First-principles data

ωB97M-V/SMD//B3LYP-D4 with no outer waters predicts that [MoOF3(H2O)2](aq) (distorted Oh, 2S+1 = 2) has a smallest WBI between Mo and a bonded F atom of 0.58, a maximum Mo–F Wiberg bond index of 0.61, a WBI for the terminal Mo–oxo bond of 1.99, a minimum Mo–water Wiberg bond order of 0.18 and a largest Wiberg index between molybdenum and any aqua ligand of 0.33.
ωB97M-V/SMD//B3LYP-D4 with no outer waters gives aqueous [MoF2(OH)2(H2O)2] (distorted octahedral, triplet) a smallest WBI between Mo and a bonded F atom of 0.55, a maximum Mo–F Wiberg bond index of 0.56, a minimum Mo–OH Wiberg bond order of 0.82, a largest Mo–O(hydroxo) Wiberg bond index of 0.89, a minimum Mo–water Wiberg bond order of 0.23 and a largest Wiberg index between molybdenum and any aqua ligand of 0.29.